Q: What does r2SCAN on HSE06 geometries give for the (Mg_{Al} + Hf_{Al}) complex in aluminum nitride (AlN) (-1 charge state, S = 1/2, symmetry close to Cs)?
A: The net spin on all the Al atoms is 0.36 electrons, the net spin on all the Hf atoms is 0.30 electrons, the net spin on all the Mg atoms is 0.00 electrons and the net spin on all the N atoms is 0.34 electrons.

Q: What does DD-PBE0 on HSE06 geometries give for the (Ge_{Al} + C_{O}) complex in alpha-alumina (charge state +1, total spin 1, approximate point group C1)?
A: The net spin on all the Al atoms is 0.16 electrons, the net spin on all the C atoms is 1.46 electrons, the net spin on all the Ge atoms is 0.01 electrons and the net spin on all the O atoms is 0.37 electrons.